DFT results

Ru3V2Si (space group #164) by r²SCAN -> highest magnetic moment on any atom 0.70 μB, Js 0.00 T, abs(P(EF)) 0.00 %, energy of the lowest non-ferromagnetic order relative to the ferromagnetic state -18 meV per magnetic atom
FeCrTeO6 (space group P42nm) by r2SCAN+rVV10 -> highest magnetic moment on any atom 3.90 μB, Js 0.25 T, energy of the lowest non-ferromagnetic order relative to the ferromagnetic state -78 meV per magnetic atom
CoCrHf (space group #38) by r²SCAN -> highest magnetic moment on any atom 2.26 μB, Js 0.56 T, abs(P(EF)) 2 %
WSr16Si7O32 (space group #1) by r2SCAN0 -> highest magnetic moment on any atom 0.47 μB, Js 0.03 T